DFT results

| Crystal | Space group | Theory | Remark | Result |
|---|---|---|---|---|
| Li₃Dy₂TmSe₆ | C2/m, #12 | HSE06 | 4f levels left out | calculated E_gap 2.4 eV |
| SrPt₂AlSi | P4/nmm, #129 | r²SCAN | - | width of the hyperbolic frequency range 0.00 eV; average interband ε₂ between 800 and 2500 nm 40 |
| ordered HfTa₀.₅Nb₂.₅ | I4/mmm, #139 | r²SCAN | - | EFG Vzz (Hf) -2.49 ×10²¹ V/m²; hafnium electric field gradient (EFG) asymmetry parameter 0.00; unsigned quadrupole coupling constant (QCC) of Hf 203 MHz; highest Hf NQR frequency 43.4 MHz; EFG Vzz (Ta) 7.87 ×10²¹ V/m²; tantalum electric field gradient (EFG) asymmetry parameter 0.00 |
| Y₄Mg₃Mn₂ | P2/m, #10 | r²SCAN | - | modulus of rigidity (G) 25.3 GPa; Young's modulus 63.5 GPa; ν 0.26; crystallographic density Dx 3.86 g/cm^3; incompressibility K 43.1 GPa; universal anisotropy factor AU 0.40 |
| BaPd2GeAs | I4/mmm | r²SCAN | - | modulus of rigidity (G) 35.8 GPa; Young's modulus 93.7 GPa; ν 0.31; crystallographic density Dx 7.84 g/cm^3; incompressibility K 81.9 GPa; universal anisotropy factor AU 0.22 |
| Y3InO | I4/mmm | r²SCAN | - | imaginary part of the dielectric constant due to interband transitions at 0.5 eV 35; imaginary part of the dielectric constant due to interband transitions at 0.75 eV 34; imaginary part of the dielectric constant due to interband transitions at 1 eV 28; imaginary part of the dielectric constant due to interband transitions at 1.25 eV 25; imaginary part of the dielectric constant due to interband transitions at 1.5 eV 23; imaginary part of the dielectric constant due to interband transitions at 2 eV 14 |
| Dy₂Mn₃Si₅ | P4/mnc, #128 | r²SCAN | - | volume per atom 15 A^3/atom |
| Re₂O₅(SO₄)₂ | Pbcm, #57 | r2SCAN+rVV10 shifted to the HSE06 gap | - | index of refraction along a at a wavelength of 589 nm 2.06; real part of the refractive index for E ∥ b at 589 nm 2.09; index of refraction along c at a wavelength of 589 nm 2.14 |
| MnTi₄S₈ | C2/m, #12 | r²SCAN | - | second-order elastic constant C11 72.7 GPa; second-order elastic constant C12 22.5 GPa; second-order elastic constant C13 34.0 GPa; second-order elastic constant C22 150 GPa; second-order elastic constant C23 28.6 GPa; second-order elastic constant C33 127 GPa |
| HfTi₂Pt₉ | P4/mmm, #123 | r²SCAN | - | bare Drude plasma energy 2.02 eV; minimum unscreened plasma energy over polarizations 1.75 eV; fraction of incident sunlight absorbed by an opaque specimen 41 %; daylight transmittance of a 10 nm film 9 %; width of the hyperbolic frequency range 0.00 eV; average interband ε₂ between 800 and 2500 nm 26 |
| PdSiP | C2/m | r²SCAN | - | bare Drude plasma energy 1.97 eV; minimum unscreened plasma energy over polarizations 1.41 eV; energy of the lowest-lying plasmon 18.94 eV; fraction of incident sunlight absorbed by an opaque specimen 59 %; daylight transmittance of a 10 nm film 31 %; width of the hyperbolic frequency range 0.11 eV |
| Li₂InNpO₆ | R3, #146 | r²SCAN | - | 5f-projected electron count per Np site in the occupied bands 3.5; Np 5f-band center vs. VBM (occupied states) -2.09 eV; 2p-projected electron count per O site in the occupied bands 4.7; O 2p-band center vs. VBM (occupied states) -2.10 eV |